Computed values

crystal; space group; method; ΔE_f [eV atom⁻¹]; expt.
ZnCu2GeTe4; Pmm2; r²SCAN+rVV10; -0.2; -
Ti5Mg3C2O4; P3m1; r2SCAN; -2.0; -
PtBaTe2; Cmcm; optB86b-vdW; -0.9; -
Cu2Mg2GeSi; P4/nmm; r2SCAN; -0.2; -
Zr4PSBr4; Pm; vdW-DF3-opt2; -1.5; -
Ga2MgAs2Se4; P-3m1; optB86b-vdW; -0.6; -
Mn3Sm6Sb4O6; Immm; r2SCAN; -2.3; -
In3Se2Cl5; R3; r²SCAN+rVV10; -1.2; -
ZnAu2O4; I41/a; r2SCAN; -0.6; -
AlInBi2S5; P3m1; optB86b-vdW; -0.5; -
CuNb6Ge; Pm-3; r2SCAN; -0.1; -
Ru3Y3GeAs2; P-62m; r2SCAN; -1.0; -
CrSCl; I4_1md; r²SCAN+rVV10; -1.3; -
KZnSO4Cl; P-1; r2SCAN; -1.7; -
K3Sc2V3O12; C2/c; r2SCAN; -2.9; -
La2CF; I4_1/amd; r2SCAN; -1.6; -
BaMgBi2; I4/mmm; r²SCAN+rVV10; -0.8; -
AuSiAs; P2_13; PBE; 0.0; -
WHgO4; I4_1/amd; HSE06; -1.4; WHgO4 (C2/c): formation enthalpy = -937 kJ/mol (298 K)
ScNb2B4C; R-3m; r2SCAN; -0.8; -
infinite-layer CuCaO2; -; r2SCAN; -2.0; -
TlCdBrF2; P4mm; rev-vdW-DF2; -1.7; -
GdF3; Pmmn; r2SCAN; -4.3; GdF3 (Pnma): formation enthalpy = -1691 kJ/mol (298 K)
Ca2Na2I3Br3; R3; r2SCAN; -1.9; -
γ-TeO2; P2_12_12_1; HSE06; -0.9; TeO2 (P41212): formation enthalpy = -322.6 kJ/mol (298 K)
Tl2AsF5; Fmm2; r²SCAN+rVV10; -2.1; -
LiGeBO4; R-3; r²SCAN+rVV10; -2.2; -
Pb2Tl4TbNa; I4/mmm; PBEsol; -0.2; -
CuPt7Zr4Sc4; P-43m; r2SCAN; -1.0; -
S4Cl; Imm2; r²SCAN+rVV10; 0.0; -
WLi3O4; P-1; r2SCAN; -2.3; -
Ba2NH; R-3m; r²SCAN+rVV10; -0.7; -